Computed values

HfAl (Cmcm), off-stoichiometric, +0.2 at.% Al by r2SCAN + dilute-defect thermodynamics (remark: this method missed its lab check on diffusion in compounds; a lower path may exist) → Arrhenius activation energy of Da for the Al antisite-vacancy pair at 300 °C, including defect formation and migration 3.92 eV, total effective activation energy along a for diffusion by vacancy pairs (divacancies) at 300 °C, formation plus migration 5.54 eV
Cu3Al (Pmmn), 0.2 atomic percent excess copper, in the setting with a shorter than b by PBEsol + dilute-defect thermodynamics (remark: the same calculation in r2SCAN missed its lab check on diffusion in compounds; a lower path may exist) → Arrhenius activation energy of Da for the Al antisite-vacancy pair at 300 °C, including defect formation and migration 2.69 eV, total effective activation energy along a for diffusion by vacancy pairs (divacancies) at 300 °C, formation plus migration 3.30 eV
Ru2Al3 (I4/mmm), 0.2 at.% excess Ru by RPBE + dilute-defect thermodynamics (remark: the same calculation in r2SCAN missed its lab check on diffusion in compounds; uses lower magnetic states in which it wasn't relaxed) → Q_eff ∥ c (300 °C, Al antisite-vacancy pair, formation + migration) 9.05 eV
CuAl (C2/m), 0.2 at.% excess Cu, cell with β = 125° by RPBE + dilute-defect thermodynamics (remark: the same calculation in r2SCAN missed its lab check on diffusion in compounds; a lower path may exist) → Q_eff ∥ c (300 °C, Al antisite-vacancy pair, formation + migration) 2.42 eV, Q_eff ∥ c (300 °C, Cu antisite-vacancy pair, formation + migration) 1.92 eV